Calculated properties

DD-PBE0 on r²SCAN geometries run on extra titanium atom in amorphous SiOₓ where x = 1.5, lowest-energy site per supercell, averaged over supercells (remark: not checked against measurements; the glass is a bond-switching model; charge or spin leaves the guest in some cells) finished: trap level Et − Ev (+1/+2) = 2.52 eV, trap level Et − Ev (0/+1) = 3.04 eV
r²SCAN with HSE06 band edges run on rhombohedral barium titanate (No. 160), interstitial P atom (P(i)) (remark: a lower state may be missing; an unsure finite-size correction; the host's gap is unsure) finished: trap level Et − Ev (+3/+5) = 1.65 eV, trap depth Ec − Et (+3/+5) = 2.31 eV
HSE06 run on baddeleyite (zirconia), defect pair of a Sr-for-Zr substitution and a Nb-for-Zr substitution (Sr(Zr)–Nb(Zr)), ground-state structure at each charge state q (remark: its two charges lie on unlike sites or axes; not checked against measurements) finished: trap level Et − Ev (-2/-1) = 4.25 eV, dε(-1/-2)/dP, referenced to the VBM = 7 meV/GPa, pressure coefficient of EC − ε(-1/-2) = -10 meV/GPa
PBEsol on r²SCAN geometries run on an extra Ti atom in hydrogenated amorphous silicon nitride (SiN:H) with 20% H, mean over cells' lowest sites (remark: not checked against measurements; the glass is a bond-switching model) finished: trap level Et − Ev (+2/+3) = 0.26 eV, trap level Et − Ev (+1/+2) = 0.87 eV
HSE06 run on zinc oxide, defect pair of an interstitial Li atom and a N-for-O substitution (Li(i)–N(O)), ground-state structure at each charge state q (remark: not checked against measurements) finished: trap level Et − Ev (0/+1) = 0.83 eV, dε(+1/0)/dP, referenced to the VBM = -11 meV/GPa, pressure coefficient of EC − ε(+1/0) = 27 meV/GPa
HSE06 run on monoclinic IGZO (No. 10), defect pair of a Zn antisite on the Ga site and a Sn-for-In substitution (Zn(Ga)–Sn(In)), ordered-cation cell, In site, coordination number 6 (O), d_avg = 2.19 Å, M = 1 μB (q = +1), M = 0 μB (q = 0) finished: trap level Et − Ev (0/+1) = 0.38 eV, trap depth Ec − Et (0/+1) = 2.64 eV
HSE06 + a hydrogenic model with r²SCAN's band mass run on indium antimonide, Cd-for-In substitution (Cd(In)) (remark: an unsure finite-size correction; spin-orbit coupling matters here, and is left out; this method missed its lab check) finished: trap level Et − Ev (-1/0) = 0.02 eV, trap depth Ec − Et (-1/0) = 0.35 eV [measured: InSb (zincblende, F-43m): defect level above the valence band 9.86 meV (for Cd, acceptor), defect level above the valence band 0.01 eV (for Cd, acceptor)]
r2SCAN run on α-alumina (No. 167), Zr-for-Al substitution (Zr(Al)), total magnetic moment 1 μB for q = 0 and 2 μB for q = -1 (remark: this method missed its lab check) finished: trap level Et − Ev (-1/0) = 6.55 eV, trap depth Ec − Et (-1/0) = 0.60 eV
r²SCAN+rVV10 with HSE06 band edges run on cubic AsIn4P3 (No. 215), interstitial Fe atom (Fe(i)), atomically ordered alloy (remark: a lower state may be missing; less sure for a partly filled d or f shell) finished: trap level Et − Ev (+1/+2) = 0.51 eV, trap depth Ec − Et (+1/+2) = 0.64 eV
DD-r²SCAN run on cubic zinc sulfide, defect pair of a S vacancy and a Na-for-Zn substitution (V(S)–Na(Zn)), ground-state structure at each charge state q (remark: not checked against measurements) finished: trap level Et − Ev (-1/+1) = 2.21 eV, dε(+1/-1)/dP, referenced to the VBM = -103 meV/GPa, pressure coefficient of EC − ε(+1/-1) = 165 meV/GPa
PBEsol on r²SCAN geometries run on Sb interstitial in a-La2O3, lowest-energy site per supercell, averaged over supercells (remark: not checked against measurements; a learned potential made the glass; this method may prefer other sites) finished: trap level Et − Ev (+1/+3) = 1.97 eV, trap level Et − Ev (-1/+1) = 2.06 eV
DD-r²SCAN run on BN (F-43m), B on N's site, net spin 0 μB at charge +4 and 1 μB at charge +3 (remark: one charge is never the lowest (negative U); an unsure charge correction) finished: trap level Et − Ev (+3/+4) = 1.11 eV, trap depth Ec − Et (+3/+4) = 5.57 eV
HSE06 run on bixbyite In2O3 (Ia-3), N on O's site next to interstitial H, net spin 1 μB at charge +3 and 0 μB at charge +2, in a metastable form at charge +3 (remark: it has rearranged away from the named sites; one charge is never the lowest (negative U); the pair isn't bound at some charges) finished: trap level Et − Ev (+2/+3) = 0.61 eV, trap depth Ec − Et (+2/+3) = 1.99 eV
DD-r²SCAN run on beta-Ga2O3 (C2/m), Zr on Ga's site next to a vacancy of Ga, on the Ga site with 4 O neighbours at a mean 1.84 Å and the Ga site with 4 O neighbours at a mean 1.84 Å, net spin 2 μB at charge 0 and 1 μB at charge -1 (remark: it has rearranged away from the named sites; one charge is never the lowest (negative U)) finished: trap level Et − Ev (-1/0) = 2.74 eV, trap depth Ec − Et (-1/0) = 2.80 eV
DD-r²SCAN run on HZO (No. 7), defect pair of an interstitial H atom and a W-for-Hf substitution (H(i)–W(Hf)), μ_tot(q = -1) = 2 μB, μ_tot(q = -2) = 1 μB, q = -2 in a metastable atomic configuration finished: trap level Et − Ev (-2/-1) = 5.22 eV, trap depth Ec − Et (-2/-1) = 1.11 eV
r²SCAN with HSE06 band edges run on cubic Al3InP4 (No. 215), Rh-for-In substitution (Rh(In)), atomically ordered alloy (remark: less sure for a partly filled d or f shell; a charge may not be stable; the host's gap may be too narrow) finished: trap level Et − Ev (-2/-1) = 2.38 eV, trap depth Ec − Et (-2/-1) = 0.03 eV
DD-r²SCAN run on α-quartz SiO2 (P3221), Ag on Si's site, net spin 1 μB at charge -2 and 0 μB at charge -3, in a metastable form at charge -2 (remark: an unsure charge correction) finished: trap level Et − Ev (-3/-2) = 7.75 eV, trap depth Ec − Et (-3/-2) = 2.83 eV
HSE06 run on B-niobium pentoxide, Cd-for-Nb substitution (Cd(Nb)) (remark: the host's gap is unsure) finished: trap level Et − Ev (+2/+3) = 0.79 eV, trap depth Ec − Et (+2/+3) = 3.29 eV, trap level Et − Ev (+1/+2) = 1.22 eV, trap depth Ec − Et (+1/+2) = 2.86 eV, trap level Et − Ev (-3/+1) = 1.57 eV, trap depth Ec − Et (-3/+1) = 2.51 eV
DD-r²SCAN run on gallium antimonide, Ti-for-Ga substitution (Ti(Ga)), total magnetic moment 1 μB for q = 0 and 2 μB for q = -1 finished: trap level Et − Ev (-1/0) = 0.47 eV, trap depth Ec − Et (-1/0) = 0.23 eV
r²SCAN with HSE06 band edges run on cubic AlAs8Ga7 (No. 216), interstitial Mo atom (Mo(i)), atomically ordered alloy (remark: a lower state may be missing; spin-orbit coupling matters here, and is left out; less sure for a partly filled d or f shell) finished: trap level Et − Ev (+1/+2) = 0.33 eV, trap depth Ec − Et (+1/+2) = 1.15 eV, trap level Et − Ev (0/+1) = 0.78 eV, trap depth Ec − Et (0/+1) = 0.71 eV
HSE06 run on MgO (Fm-3m), Hg on Mg's site, net spin 1 μB at charge +1 and 0 μB at charge 0 finished: trap level Et − Ev (0/+1) = 1.01 eV, trap depth Ec − Et (0/+1) = 5.53 eV
r2SCAN run on rutile GeO2 (P42/mnm), Ni on Ge's site, net spin 0 μB at charge 0 and 1 μB at charge -1 (remark: this method missed its lab check) finished: trap level Et − Ev (-1/0) = 0.88 eV, trap depth Ec − Et (-1/0) = 1.62 eV
HSE06 run on trigonal yttrium oxyfluoride, interstitial C atom (C(i)) (remark: a lower state may be missing; the host's gap may be too narrow; this method missed its lab check) finished: trap level Et − Ev (-4/-2) = 5.79 eV, trap depth Ec − Et (-4/-2) = 0.84 eV
G0W0@r²SCAN + r²SCAN+rVV10 relaxation energies run on cubic CdMg3Te4 (No. 215), interstitial Si atom (Si(i)), atomically ordered alloy (remark: a lower state may be missing; spin-orbit coupling matters here, and is left out; a charge may not be stable; the host's gap may be too narrow; not converged with the cell's size; not checked against measurements) finished: trap level Et − Ev (-2/-1) = 3.10 eV